Simulation summary

compound & space group & system & functional & remark & result \\
\hline
CsAg2I2Br & Cmcm & - & DFT-PBEsol & - & conduction-band effective mass 0.29 m₀ \\
Sc4As2BiSb & R-3m & 1 + 1 superlattice & PET-OMat-S (machine-learned potential) & - & volume 23.4 A^3/atom \\
CaMgSbI & - & nanosheet & DFT (LDA) & - & conduction band minimum below the vacuum level 3.93 eV \\
MgAu2Al & P63/mmc & - & optB88-vdW & doubtful: it includes the strain energy of another functional's geometry & formation energy per atom -0.55 eV per atom \\
ZrTiGe2O8 & P2/c & 2 + 2 superlattice & DFT-HSE06 & - & volume 11.0 A^3/atom \\
BaCaAg4Ge4 & P4/nmm & periodic 2/2 multilayer & PET-MAD-S 1.6 (machine-learned potential) & - & volume 21.7 A^3/atom \\
HfSnTe4 & P3m1 & periodic 1/1 multilayer & MACE-MPA-0 (machine-learned potential) & doubtful: it relaxed to a cell whose proportions differ from the given one's by over 8% & Voigt–Reuss–Hill shear modulus 9.23 GPa; isotropic Young's modulus in the Voigt–Reuss–Hill (VRH) scheme 22.82 GPa; max. Γ phonon freq. (computed cell) 164.4 cm^-1; ν (Hill average) 0.237 \\
TaNb2SiGe & Pmc21 & periodic 4/4 multilayer & PET-MAD-S 1.6 (machine-learned potential) & - & formation energy per atom -0.58 eV per atom \\
Cr2Ru2Fe2InGa & P-4m2 & periodic 1/1 multilayer & DFT-PBEsol & - & DOS within ~0.4 eV of EF 1.002 states/eV per atom; spin polarization P close to the Fermi level 69.09 %; highest spin moment of any atom 1.787 Bohr magnetons \\
In2SeS & - & sheet, two layers, turned 180°, S over Se & r2SCAN+D3(BJ) & - & adhesion energy between the two layers 0.152 J m-2 \\
LaRhBN & P4/nmm & - & vdW-DF-cx & - & formation energy per atom -1.33 eV per atom \\
ordered Al0.5In0.5Se & Pmmm & periodic 3/3 multilayer & MS-B86bl & - & formation energy per atom -0.44 eV per atom \\
Ti3SnN & Cmcm & - & DFT-PBEsol & - & volume 14.6 A^3/atom \\
AlSbGa2Se4Te2 & R3m & periodic 2/2 multilayer & rev-vdW-DF2 & - & volume 26.9 A^3/atom \\
orthorhombic perovskite barium titanium oxide & - & - & DFT-PBEsol & doubtful & orientationally averaged effective hole mass (harmonic average) 1.197 m₀ \\
ZnCd5Se2Te4 & P3m1 & - & PET-OMat-S+D3(BJ) (machine-learned potential) & - & c44 11.22 GPa; max. Γ phonon freq. (computed cell) 211.0 cm^-1; ν (Hill average) 0.361; longitudinal sound velocity vl (polycrystalline) 3.283 km s⁻¹; polycrystalline shear wave velocity 1.530 km s⁻¹; Debye temperature from elastic constants 162.3 K \\
TiNbW2C3 & Cm & 1 + 1 superlattice & PET-MAD-S 1.6 (machine-learned potential) & - & formation energy per atom -0.51 eV per atom \\
MnRuAs2P2 & P2/m & periodic 1/1 multilayer & DFT-r2SCAN & doubtful & highest spin moment of any atom 2.240 Bohr magnetons \\
TiGeO4 & P-421m & periodic 2/2 multilayer & TASK & - & energy at which optical absorption first reaches 10 per micrometre 3.875 eV; R at 589 nm 15.30 %; refractive index n (λ = 589 nm) 2.285; extinction coefficient k at 589 nm 0.000; refractive index n (λ = 193 nm) 2.073; extinction coefficient k at 193 nm 0.572 \\
LuHBr2 & P63/mmc & - & MS0 & - & orientationally averaged effective hole mass (harmonic average) 1.239 m₀ \\
Cu3In & Pmmn & - & PET-OMAD-S (machine-learned potential) & - & formation energy per atom -0.01 eV per atom \\
Zn2VS4 & I-4 & - & AM05 & - & net magnetic moment μ 0.14 μB per atom \\
PdPtTe2 & P-3m1 & 1 + 1 superlattice & SevenNet-l3i5 (machine-learned potential) & - & bulk modulus B0 100 GPa \\
SrNiCuAu & Pm & periodic 1/1 multilayer & PET-OMat-S (machine-learned potential) & - & formation energy per atom -0.24 eV per atom \\